First-principles data

wurtzite GaN [P63mc], vacancy of N next to interstitial H, charge +2, C3v symmetry / RPBE at r²SCAN's lattice (remark: the H fills the vacancy) / average H–Ga bond length (3 bonds of the defect H, 72-site supercell, single k-point): 2.082 Å